First-principles data

At the r²SCAN+U level, YMnTeO6 (C2/c) shows a mean on site force constant (Y) of 177 N/m, a mean on site force constant (Mn) of 338 N/m, a mean on site force constant (Te) of 744 N/m and a mean on site force constant (O) of 224 N/m.
According to r²SCAN with spin–orbit coupling, electrons in CaAu2F8 (I422) has a Seebeck coefficient at 900 K (doping 1e+18 per cm³) of -819 μV/K, a Seebeck coefficient at 900 K (doping 1e+19 per cm³) of -621 μV/K, a Seebeck coefficient at 900 K (doping 1e+20 per cm³) of -423 μV/K and a Seebeck coefficient at 900 K (doping 1e+21 per cm³) of -226 μV/K.
At the DFT-r2SCAN level, hexagonal K$_{2}$SiF$_{6}$ (P6$_{3}$mc, no. 186) shows a strongest Raman line of 649 cm-1, a strongest Raman line percent of area of 64, a strongest Raman line efficiency of 15 ×10⁻⁹ per cm per sr, a total Raman efficiency of 23 ×10⁻⁹ per cm per sr and a mean electronic permittivity of 1.91.
According to DFT-r2SCAN, Hf$_{2}$TiN (Immm, no. 71) (remark: without LO-TO splitting) has a top optical phonon of 631 cm-1.
At the r²SCAN with spin–orbit coupling level, p-type conduction in Sr$_{2}$LaBiO$_{6}$ (P2$_{1}$/c, no. 14) shows a Seebeck coefficient at 600 K (doping 1e+18 per cm³) of 780 μV/K, a Seebeck coefficient at 600 K (doping 1e+19 per cm³) of 581 μV/K, a Seebeck coefficient at 600 K (doping 1e+20 per cm³) of 384 μV/K and a Seebeck coefficient at 600 K (doping 1e+21 per cm³) of 199 μV/K.
According to DFT-r2SCAN, Cu2CdSnSe3S (Cm) (remark: without LO-TO splitting) has a top optical phonon of 309 cm-1.
According to r²SCAN with spin–orbit coupling, electrons in InAsSe (Pnma) (remark: The undoped crystal's own electrons and holes change the coefficient by 10 μV/K or more up to 10¹⁸ per cm³ at 900 K, and the second set's often at heavier doping and lower temperature too. Those values hang on the gap, and on giving electrons and holes the same relaxation time. r2SCAN usually makes a gap too narrow. HSE06 gives these bands a gap of 1.22 eV) has a Seebeck coefficient at 300 K (doping 1e+18 per cm³) of -378 μV/K, a Seebeck coefficient at 300 K (doping 1e+19 per cm³) of -189 μV/K and a Seebeck coefficient at 300 K (doping 1e+20 per cm³) of -57 μV/K.
At the DFT-r2SCAN level, LaPdSn2 (Cmcm) (remark: has imaginary modes; without LO-TO splitting) shows a top optical phonon of 206 cm-1.
At the r²SCAN with spin–orbit coupling level, n-type carriers in ScAuSi (P$\bar{6}$m2, no. 187) (remark: The undoped crystal's own electrons and holes change the coefficient by 10 μV/K or more up to 10²¹ per cm³ at 300 K, up to 10²¹ at 600 K and up to 10²¹ at 900 K, and the second set's often at heavier doping and lower temperature too. Those values, of which some even have their sign reversed, hang on the overlap, and on giving electrons and holes the same relaxation time. r2SCAN can close a real gap. HSE06 gives these bands no gap) shows a Seebeck coefficient at 300 K (doping 1e+18 per cm³) of -4 μV/K, a Seebeck coefficient at 300 K (doping 1e+19 per cm³) of -4 μV/K, a Seebeck coefficient at 300 K (doping 1e+20 per cm³) of -7 μV/K and a Seebeck coefficient at 300 K (doping 1e+21 per cm³) of -28 μV/K.
At the r²SCAN with spin–orbit coupling level, p-type conduction in K$_{3}$Ta(O$_{2}$)$_{4}$ (I$\bar{4}$2m, no. 121) (remark: The holes are so heavy that they may hop rather than move in bands, which the calculation assumes) shows a Seebeck coefficient at 900 K (doping 1e+18 per cm³) of 828 μV/K, a Seebeck coefficient at 900 K (doping 1e+19 per cm³) of 630 μV/K, a Seebeck coefficient at 900 K (doping 1e+20 per cm³) of 431 μV/K and a Seebeck coefficient at 900 K (doping 1e+21 per cm³) of 232 μV/K.
According to HSE06 with spin–orbit coupling, n-type carriers in Pb$_{2}$Se$_{5}$ (P1, no. 1) has a Seebeck coefficient at 600 K (doping 1e+18 per cm³) of -582 μV/K, a Seebeck coefficient at 600 K (doping 1e+19 per cm³) of -410 μV/K, a Seebeck coefficient at 600 K (doping 1e+20 per cm³) of -222 μV/K and a Seebeck coefficient at 600 K (doping 1e+21 per cm³) of -56 μV/K.
At the r²SCAN+rVV10 level, AgCuIn$_{2}$Te$_{4}$ (I$\bar{4}$, no. 82) shows a rms displacement along one axis at 298 K (Ag) of 0.165 Å, a rms displacement along one axis at 298 K (Cu) of 0.147 Å, a rms displacement along one axis at 298 K (In) of 0.129 Å and a rms displacement along one axis at 298 K (Te) of 0.123 Å.
According to HSE06 with spin–orbit coupling, antiperovskite Sc$_{3}$AlC (Pm$\bar{3}$m, no. 221) has a undoped Seebeck coefficient with scattering by density of states (300 K) of 13 μV/K, a undoped Seebeck coefficient with scattering by density of states (600 K) of 13 μV/K and a undoped Seebeck coefficient with scattering by density of states (900 K) of 8 μV/K.
At the DFT-r2SCAN level, SnCaN2 (#166) shows a volume of 13.1 Å³/atom.
According to DFT-r2SCAN, SrLaON (R3m, no. 160) has a rms displacement at 298 K (Sr, c) of 0.078 Å, a rms displacement at 298 K (Sr, perpendicular to c) of 0.085 Å, a rms displacement at 298 K (La, c) of 0.076 Å, a rms displacement at 298 K (La, perpendicular to c) of 0.072 Å, a rms displacement at 298 K (O, c) of 0.095 Å and a rms displacement at 298 K (O, perpendicular to c) of 0.102 Å.
At the r²SCAN+U level, SrMgCoF$_{6}$ (P$\bar{3}$1c, no. 163) shows a rms displacement at 298 K (F, c) of 0.131 Å and a rms displacement at 298 K (F, perpendicular to c) of 0.118 Å.